Calculated properties

Crystal; Space group; Case; Functional; Remark; Product of resistivity and electron mean free path along the c direction [10⁻¹⁶ Ω m²]
trigonal Ag₃CuAl₂; P3m1; -; PBEsol; -; 11.17
hexagonal SrCuGa; P6₃/mmc; -; PBEsol; -; 11.72
tetragonal CaPtGeSi₂; I4mm; -; r²SCAN; -; 21.05
Sc4ZrRh; P4/mmm; -; PBEsol; doubtful; 19.77
RuAl5; P4/mmm; -; r²SCAN; -; 16.37
tetragonal La₂Sb; P4/nmm; -; PBEsol; -; 37.33
hexagonal CaAg₅; P6/mmm; -; PBEsol; -; 7.626
rhombohedral La₂AgAu; R3m; -; PBEsol; -; 16.31
tetragonal BaPtZn₃; I4mm; -; r²SCAN; -; 18.39
Ga2Al; P4/mmm; -; PBEsol; -; 5.743
tetragonal HfNbO₄; I-4m2; 16 GPa; r²SCAN; doubtful; 19.96
Mg2Zr3Cu; P4/mmm; -; PBEsol; -; 32.40